Simulation summary

cubic Hf<sub>3</sub>Ta<sub>3</sub>N (No. 227) | r2SCAN | interband ε2 (0.5 eV) 112 | interband ε2 (0.75 eV) 64 | interband ε2 (1 eV) 43 | interband ε2 (1.25 eV) 40 | interband ε2 (1.5 eV) 24 | interband ε2 (2 eV) 20
orthorhombic BaSrMgSe<sub>3</sub> (No. 62) | r2SCAN+rVV10 | distance to the next valence band 0.01 eV
trigonal Cs<sub>3</sub>PbHg<sub>2</sub>F<sub>9</sub> (No. 164) | r2SCAN shifted to the HSE06 gap | refractive index at long wavelengths 1.71 | electronic permittivity 2.91 | refractive index at 589 nm 1.75 | birefringence at long wavelengths 0.007 | birefringence at 589 nm 0.011 | Abbe number 21
tetragonal Sr<sub>4</sub>Au<sub>2</sub>N (No. 139) | r2SCAN | states at the Fermi level 0.42 per eV per atom